First-principles data

* Tl2MgS4 [Fd-3m]: r2SCAN+rVV10 density 5.62 g/cm³, energy above competing phases 114 meV/atom, cohesive energy 3.25 eV/atom
* ZnAlGeN3 [C222]: the RPA on the rivals' mixture (on r2SCAN's orbitals) energy above the rivals' mixture by the RPA 42 meV per atom
* Mg2Ni9Ga8 [I4/m]: r2SCAN phonon-limited resistivity at 300 K along the best direction 15.66 μΩ cm
* ZrRhSn [F-43m]: r2SCAN volume 21.2 Å³ per atom
* NiPtO3 [R3c]: HSE06 computed least direct gap 2.67 eV, density 9.74 g/cm³, energy above competing phases 29 meV/atom
* LuBN2 [R-3c], temperature: 300: Boltzmann equation in PET-MAD, on a structure that the potential relaxed and DFT didn't share of the lattice thermal conductivity that is tunnelling between modes at 300 K by the Boltzmann equation in a learned potential 8.16 %, share of the heat-carrying phonons' scattering that is by four-phonon collisions at 300 K by the Boltzmann equation in a learned potential 5.2 %, free path beyond which half of the heat is carried at 300 K by the Boltzmann equation in a learned potential 32.4 nm, lattice thermal conductivity along a at 300 K by the Boltzmann equation in a learned potential 4.30 W/(m K), lattice thermal conductivity along b at 300 K by the Boltzmann equation in a learned potential 4.30 W/(m K), lattice thermal conductivity along c at 300 K by the Boltzmann equation in a learned potential 5.43 W/(m K)
* Cs2Pb2O3 [Pnna]: HSE06 volume 27.7 Å³ per atom
* YIn11N12 [Cm], temperature: 300, grain: 20: r2SCAN+rVV10 lattice thermal conductivity along c at 300 K by the Boltzmann equation in r2SCAN 63.05 W/(m K)
* TlMnBr3 [Pnma]: HSEsol computed band gap 4.19 eV
* ZnHf2N2S2 [R-3m]: HSE06 highest vibration at Γ, without the longitudinal shift, in HSE06 616 cm⁻¹, strength of the strongest infrared line in HSE06 4176 km/mol per formula unit, strength per volume of all the infrared lines in HSE06 76.96 km/mol per Å³, share of the strongest infrared line in the strength of all, in HSE06 52 %, frequency of the strongest infrared line in HSE06 533 cm⁻¹
* TlSn2Br5 [I4/mcm]: r2SCAN computed least direct gap 2.83 eV
* LiFe2Ga2RhO8 [P43212]: r2SCAN+U volume 10.3 Å³ per atom